Simulation summary

1. Sn<sub>3</sub>GeSi<sub>2</sub>N<sub>8</sub> (space group Pm), -1% isotropic strain within the (100) plane: HSE06@PBE calculated minimum direct band gap 2.334 eV